DFT results

- Al4CoCuTi2 (R-3m, #166), neutral Al vacancy (VAl) (8-fold site), 32-site supercell, all Δμ = 0 relative to the elemental phases: MACE-MPA-0 (machine-learned potential) defect formation energy -1.1 eV
- CsSbSn (P63mc, #186), (11-20)-oriented surface, slab thickness = 4.5 Å: HSE E_vac − E_CBM 1.8 eV